DFT results

With PBEsol, we obtain for RbKBa6 (P-6m2) a density of states within about 0.4 eV of the Fermi level of 1.578 states/eV per atom. With PBEsol, we obtain for TeSe (P4/mmm, no. 123) a density of states within about 0.4 eV of the Fermi level of 0.606 states/eV per atom. Calculations on BaCo2P2O8 (R-3) with PBE (remark: doubtful) yield a density of states within about 0.4 eV of the Fermi level of 0.314 states/eV per atom and a spin polarisation near the Fermi level of -99.63 %. With PBE, we obtain for Al substituting for Sn in SnSiGe2 (P3m1) (1 in 9) a density of states within about 0.4 eV of the Fermi level of 0.117 states/eV per atom.